{"formula": "CaP3O8F", "sg": "P2_1", "xc": "PBEsol, at the excited state's structure", "energy depth of the 5d state of trivalent cerium below the conduction-band edge [eV]": 0.65}
{"formula": "CaBe2(PO4)2", "sg": "P2_1/c", "xc": "PBEsol, at the excited state's structure", "energy depth of the 5d state of trivalent cerium below the conduction-band edge [eV]": 2.03}
{"formula": "cubic yttrium oxyfluoride", "sg": "F-43m", "xc": "PBEsol, at the excited state's structure", "energy depth of the 5d state of trivalent cerium below the conduction-band edge [eV]": 0.90}